DFT-PBE gives Sn (Imma) (-1.5% biaxial strain in the (001) plane) a N(E) within ~0.2 eV of EF of 0.476 states/eV per atom, an average vF of 12.46 10⁵ m/s and a ⟨σ∥⟩ (tension positive) of -1.722 GPa.

DFT-PBE gives In4Se (P-42_1c) a N(E) within ~0.2 eV of EF of 0.478 states/eV per atom.

SCAN predicts that Ca2Bi2O5 (P2_1/c) has an electron band mass of 0.87 m0.

DFT-PBE gives ordered InP0.625As0.375 (Pm) (+1.6% uniaxial strain parallel to [100]) a cell length a of 7.105 Å, a unit cell dimension b of 8.498 Å, a c lattice constant of 7.368 Å, a density of 4.846 g/cc, a mean nearest-neighbour distance of 2.600 Å and a min. As–1NN distance of 2.654 Å.